FePt6Zn5 [Immm]
functional: r²SCAN
volume: 14.2 Å³ per atom

Al2BrISe2 [#8]
functional: r2SCAN+rVV10
quadrupole coupling size (Br): 239 MHz
highest NQR line (Br): 120 MHz

B10RuTh2 [#55]
functional: r²SCAN
interband ε2 (0.5 eV): 40
interband ε2 (0.75 eV): 24
interband ε2 (1 eV): 20
interband ε2 (1.25 eV): 17
interband ε2 (1.5 eV): 13
interband ε2 (2 eV): 11

BaCaIr2N2 [P-4m2]
functional: r²SCAN
field gradient Vzz (Ba): -14.7 ×10²¹ V/m²
field gradient's asymmetry (Ba): 0.00
quadrupole coupling size (Ba): 83.9 MHz
highest NQR line (Ba): 42.0 MHz
field gradient Vzz (Ca): -0.34 ×10²¹ V/m²
field gradient's asymmetry (Ca): 0.00